DFT results

transition-state theory on optB88-vdW//r²SCAN+rVV10 predicts that the reaction O-H* + MoO2Cl2 → O-MoO2Cl* + HCl at a full inhibitor layer of butylphosphonic acid (bound by BuPO3H2 + OH* → PC4H10O3* + H2O; 3.3 per nm²), less one molecule per cell, on a-HfO<sub>2</sub> with a surface OH coverage of 6.7 per nm² (10 Pa gas pressure, 1.19 nm² cell) (remark: not checked against measurements; one patch of a glass that a learned potential made; with estimated vibrations) has a log10 of the net turnover frequency in s⁻¹ at 250 °C, neglecting competing reactions of 1.3, a log10 of the net turnover frequency in s⁻¹ at 400 °C, neglecting competing reactions of 0.7 and a log10 of the net turnover frequency in s⁻¹ at 550 °C, neglecting competing reactions of 0.4.
transition-state theory on r²SCAN+rVV10 predicts that the reaction O-H* + Ru(EtCp)2 → O-Ru(EtCp)* + EtCpH (Ru(EtCp)2 = bis(ethylcyclopentadienyl)ruthenium) at a full inhibitor layer of 1,3-diisopropylimidazol-2-ylidene (bound by IiPr + H* → C9H17N2*; 0.7 per nm²) on methylated amorphous SiO<sub>2</sub> as a model for SiOCH, with 2.8 Si–CH<sub>3</sub> nm⁻² and 1.4 OH nm⁻² (10 Pa gas pressure, 1.45 nm² cell) (remark: not checked against measurements; one patch of a glass that a learned potential made; the slab may have a lower form; with estimated vibrations) has a log10 of the net turnover frequency in s⁻¹ at 150 °C, neglecting competing reactions of -27.9, a log10 of the net turnover frequency in s⁻¹ at 250 °C, neglecting competing reactions of -21.8 and a log10 of the net turnover frequency in s⁻¹ at 350 °C, neglecting competing reactions of -17.8.
transition-state theory on rev-vdW-DF2//r²SCAN+rVV10 gives the reaction [C2H3O2]* + MoO2(acac)2 → acac* + [C2H3O2]MoO2(acac) (MoO2(acac)2 = bis(acetylacetonato)dioxomolybdenum) at a full inhibitor layer of acetic acid (bound by AcOH + NH2* → C2H3O2* + NH3; 4.3 per nm²) on amorphous Si<sub>3</sub>N<sub>4</sub> surface with 4.3 NH<sub>2</sub> nm⁻² and 4.3 NH nm⁻² (10 Pa gas pressure, 1.16 nm² cell) (remark: not checked against measurements; a higher saddle may lie on the way; from a constrained structure, not a true saddle; its edge-sharing tetrahedra may be unusually reactive; one patch of a glass that a learned potential made; the slab has a lower form; with estimated vibrations) a log10 of the net turnover frequency in s⁻¹ at 150 °C, neglecting competing reactions of -30.0, a log10 of the net turnover frequency in s⁻¹ at 250 °C, neglecting competing reactions of -25.1 and a log10 of the net turnover frequency in s⁻¹ at 350 °C, neglecting competing reactions of -21.8.
transition-state theory on r²SCAN+rVV10 predicts that the reaction HfCp(NMe2)3 → C11H22HfN3* + H* (by C-H scission; HfCp(NMe2)3 = (cyclopentadienyl)tris(dimethylamido)hafnium) at a full inhibitor layer of trichloro(propyl)silane (bound by Si(nPr)Cl3 → SiC3H7Cl* + 2 Cl*; 1.3 per nm²), less one molecule per cell, on bare Ru(0001) (1.57 nm² cell, gas at 10 Pa) (remark: not checked against measurements; the inhibitors move aside, over an unknown barrier; with estimated vibrations) has a log10 of the net turnover frequency in s⁻¹ at 150 °C, neglecting competing reactions of 4.1, a log10 of the net turnover frequency in s⁻¹ at 250 °C, neglecting competing reactions of 4.1 and a log10 of the net turnover frequency in s⁻¹ at 350 °C, neglecting competing reactions of 4.0.
transition-state theory on r²SCAN+rVV10 predicts that the reaction Hf(NMe2)4 → C8H23HfN4* + H* (by C-H scission; Hf(NMe2)4 = tetrakis(dimethylamido)hafnium) at a full inhibitor layer of 1,2,4-triazole (bound by triazole → C2H3N3*; 2.7 per nm²) on clean tungsten (110) surface (10 Pa gas pressure, 1.48 nm² cell) (remark: not checked against measurements; assumes that the H is carried off; with estimated vibrations) has a log10 of the net turnover frequency in s⁻¹ at 150 °C, neglecting competing reactions of 4.1, a log10 of the net turnover frequency in s⁻¹ at 250 °C, neglecting competing reactions of 3.8 and a log10 of the net turnover frequency in s⁻¹ at 350 °C, neglecting competing reactions of 2.5.
transition-state theory on rev-vdW-DF2//r²SCAN+rVV10 gives the reaction O-H* + Mo(NtBu)2(NMe2)2 → O-Mo(NtBu)2(NMe2)* + HNMe2 (Mo(NtBu)2(NMe2)2 = bis(tert-butylimido)bis(dimethylamido)molybdenum) at a full inhibitor layer of bis(dimethylamino)dimethylsilane (bound by SiMe2(NMe2)2 + H* → SiC4H12N* + C2H7N; 1.8 per nm²), less one molecule per cell, on amorphous Al2O3 with 7.2 OH per nm² (1.11 nm² cell, gas at 10 Pa) (remark: not checked against measurements; crowded by its periodic images; from a constrained structure, not a true saddle; one patch of a glass that a learned potential made; the slab has a lower form; the top may be a constrained point on the way into the layer; with estimated vibrations) a log10 of the net turnover frequency in s⁻¹ at 150 °C, neglecting competing reactions of -1.6, a log10 of the net turnover frequency in s⁻¹ at 250 °C, neglecting competing reactions of -2.0 and a log10 of the net turnover frequency in s⁻¹ at 350 °C, neglecting competing reactions of -2.3.